DFT results

Formula; Space group; System; Method; Remark; Result; expt.
wurtzite GaN; P63mc; -; PBEsol on HSE06 bands + spin-orbit coupling; -; "basal-plane hole mobility at 300 K 67.02 cm²/Vs; out-of-plane (c-axis) hole mobility at 300 K 53.05 cm²/Vs; mean in-plane hole mobility at 300 K (plane of strain) 60.04 cm²/Vs; hole mobility perpendicular to the strained plane at 300 K 67.02 cm²/Vs"; hole mobility = 30 cm²/(V s) (wurtzite, 300 K), hole mobility = 30 cm²/(V s) (wurtzite, highest value)
PdNi3Si4; Amm2, No. 38; -; SevenNet-0 (machine-learned potential); -; bulk modulus B 173 GPa; -
KNaMgSiS4; I222, No. 23; -; r2SCAN+D3(BJ)-ATM; doubtful: the cell and its end members may not have kept one structure; mixing energy relative to Na2MgSiS4 and K2MgSiS4 in the I-42m structure 9.222 meV per atom; -
Na2LiSbS4; P-42m, No. 111; -; PBEsol; -; "elastic stiffness constant C33 19.65 GPa; elastic stiffness constant C44 2.44 GPa; polycrystalline Poisson's ratio ν (Hill average) 0.288; longitudinal sound velocity vl (polycrystalline) 2.845 km s⁻¹; aggregate shear-wave velocity VS 1.552 km s⁻¹; Debye temperature derived from elastic moduli 155.4 K"; -
Ta2CrIr; P4/mmm, No. 123; biaxial ε∥ = -3.6%, (001) plane; LAK; -; "mean density of states in a window of roughly ±0.2 eV centred on EF 0.623 states/eV per atom; average Fermi velocity 3.504 10⁵ m/s; strain energy 35.47 meV per atom; mean biaxial stress (tension positive) -9.323 GPa"; -
IrAsO4; I41md, No. 109; -; MS-B86bl; -; formation energy -0.7 eV per atom; -
ordered In0.5Ga0.5Te; P4/mmm, No. 123; pressurized to 1.5 GPa; r2SCAN; -; volume per atom 27 Å3/atom; -
NbZr2SiC4; P3m1, No. 156; -; HSE06; -; lowest optical phonon frequency at Γ (imaginary shown as negative) 64.18 cm⁻¹; -
Ti5NbC3; P31m, No. 157; -; HSE06; -; computed Eg 0.0 eV; -
TiVGe; I4/mmm; -; PBEsol; -; formation energy -0.6 eV per atom; -
skippenite (Bi2Se2Te); R-3m, No. 166; -; r2SCAN+D3(BJ); -; "lowest optical phonon frequency at Γ (imaginary shown as negative) 42.27 cm⁻¹; orientation-averaged phonon thermal conductivity at 300 K 1.683 W/(m K); κL perpendicular to c at 300 K 2.117 W/(m K); lattice contribution to the c-axis thermal conductivity at 300 K 0.815 W/(m K); directionally averaged lattice thermal conductivity at 300 K without isotope scattering 1.689 W/(m K)"; thermal conductivity = 1.45 W/(m K) (n-type, conductivity 8.3e4 S/m), thermal conductivity = 1.45 W/(m K) (n-type)
Cu2SnCl6; R3, No. 146; -; PBEsol; doubtful: it includes the strain energy of another functional's geometry; formation energy -0.8 eV per atom; -